HfZr3Si4 (space group Pmm2) (on the lattice of HfTi3Si4) was studied in DFT-PBE, where its average nearest-neighbor distance equals 2.656 Å and its mean bond length between the Zr site and its 12 nearest neighbours equals 2.805 Å.